Computed values

| compound | symmetry | system | functional | remark | result | experiment |
|---|---|---|---|---|---|---|
| rhombohedral In3Ga2P2As3 | R3m | - | MACE-MPA-0+D3(BJ) (machine-learned potential) | - | E_form -0.21 eV/atom | - |
| trigonal LiCaAlF6 | P312 | (11-20) facet, 5.0-Å-thick slab | DFT (PBEsol) | - | surface energy γ 0.71 J/m² | - |
| cubic Au | Fm-3m | (110) facet, 4.3-Å-thick slab | SevenNet-l3i5 (machine-learned potential) | - | surface energy γ 0.95 J/m² | Au (Fm-3m): mean surface energy 1.41 J/m² (near melting point) |
| rhombohedral YCoO3 | R-3c | - | DFT (PBE) | doubtful: the gap is so narrow that the bands may be inverted | effective mass of electrons 4.75 m_e | - |
| Bi4SeS | P-3m1 | - | PBE+D3(BJ) | - | lattice constant a 4.136 Å; c-axis lattice parameter 23.77 Å | - |
| c-BN | - | (110) facet, 6.4-Å-thick slab | DFT (PBEsol) | - | electron affinity χ 4.43 eV | BN (cubic, F-43m): electron affinity -0.3 eV |
| trigonal CdHgSSe | P3m1 | (11-20) facet, 4.3-Å-thick slab | DFT (PBE) | - | electron affinity χ 4.03 eV | - |
| monoclinic InCu3O2 | P2 | (100) facet, 4.5-Å-thick slab | DFT (PBEsol) | - | electron affinity χ 4.81 eV | - |
| Ta2O5 | Pmmn | (010) surface, 19.7 Å film | revTPSS | - | calculated bandgap energy 1.12 eV | Ta2O5 (phase not stated): band gap 4.0 eV (n-type) |
| triclinic SnGeS3Se | P1 | chlorine on the sulfur site (site 1 of 3), substituted fraction x = 1/18 | DFT-LDA | - | total magnetic moment per cell 1 μB; largest on-site spin moment 0.383 μB | - |
| rhombohedral Ti3InO6 | R3 | - | RPBE | - | magnetization M 0.30 μB per atom | - |
| tetragonal Rb2ClI | P4/mmm | (110) facet, 14.6-Å-thick slab | DFT (PBEsol) | - | electron affinity χ 1.61 eV | - |
| rhombohedral CuZn | R-3m | (11-20) facet, 6.5-Å-thick slab | DFT-LDA | - | WF 4.66 eV | - |
| ZnGa2S4 | I-42m | (101) surface, 13.9 Å film | PBE+D3(BJ) | - | ionisation energy 6.07 eV | - |
| Ba3SrZr4O12 | Im-3m | - | DFT (PBE) | - | E_form -3.27 eV/atom | - |
| monoclinic TaNbAs4 | Cm | - | r2SCAN+rVV10 | doubtful: it includes the strain energy of another functional's geometry | E_form -0.59 eV/atom | - |
| monoclinic Al2B3N5 | Cm | neutral aluminum-site vacancy (site 2 of 2), periodic cell with 30 atoms | DFT (PBEsol) | - | total magnetic moment per cell 1.067 μB; largest on-site spin moment 0.325 μB | - |
| monoclinic ReCoSi2 | P2_1 | (001) facet, 14.0-Å-thick slab | DFT (PBEsol) | - | density of states within about 0.2 eV of the Fermi energy 0.614 states/eV per atom | - |
| nadorite (PbSbO2Cl) | - | - | DFT (PBEsol) | - | calculated minimum direct band gap 1.802 eV | - |
| Cr3Si-type Nb3Al | - | neutral niobium-on-aluminum antisite defect, Al-rich environment, 32 atoms per supercell | DFT (r2SCAN) | - | energy of formation 0.70 eV | - |
| α-quartz SiO2 | P3_221 | (0001) facet, 7.3-Å-thick slab | RPBE | - | electron affinity χ 4.62 eV | SiO2 (amorphous): electron affinity 0.9 eV (298 K) |
| rhombohedral Mg2Sn2As3 | R3m | (11-20) facet, 10.1-Å-thick slab | DFT (PBE) | - | WF 4.18 eV | - |
| monoclinic Al4AsP3 | Cm | - | DFT (PBEsol) | - | density 2.719 g/cm^3; average nearest-neighbor distance 2.378 Å; lattice constant a 14.47 Å; length of lattice vector b 3.900 Å; c-axis lattice parameter 6.747 Å; β (conventional cell) 117.8 ° | - |
| tetragonal PbSn4 | I-4m2 | - | PET-MAD-S 1.6 (machine-learned potential) | - | E_form 0.05 eV/atom | - |
| rhombohedral In4AlAs2Sb3 | R3m | (11-20) facet, 6.8-Å-thick slab | DFT (PBEsol) | doubtful: it includes the strain energy of another functional's geometry | surface energy γ 0.49 J/m² | - |
| rhombohedral CaCdF4 | R-3m | neutral cadmium-on-calcium antisite defect, periodic cell with 24 atoms | DFT (PBEsol) | - | mean radial shift ⟨Δr⟩ of the defect's first neighbours (negative if inward) -0.001 Å; maximum change in position of a host atom 0.004 Å | - |
| orthorhombic La2Ti2O7 | Cmc2_1 | scandium on the titanium site (5-fold site), substituted fraction x = 1/8 | DFT (r2SCAN) | - | calculated largest spacing between adjacent energy levels near the Fermi level 3.201 eV; calculated energy separation between the highest filled and lowest empty states 0.000 eV | undoped La2Ti2O7 (P21): optical gap 4.0 eV |
| beta-Ge3N4 | - | (0001) facet, 7.7-Å-thick slab | PBE+D3(BJ) | - | electron affinity χ 4.94 eV | - |
| rhombohedral In2Ga2Te3S | R3m | - | PBEsol+D3(BJ) | doubtful: it includes the strain energy of another functional's geometry | E_form -0.24 eV/atom | - |
| trigonal CdHgSeTe | P3m1 | (11-20) facet, 4.5-Å-thick slab | DFT (PBE) | - | electron affinity χ 3.69 eV | - |
| antifluorite Na2Te | - | (111) facet, 16.4-Å-thick slab | DFT-LDA | - | electron affinity χ 2.19 eV | - |
| V2AlC MAX phase | - | - | DFT (PBE) | - | volume per atom 12.1 Å³ per atom | - |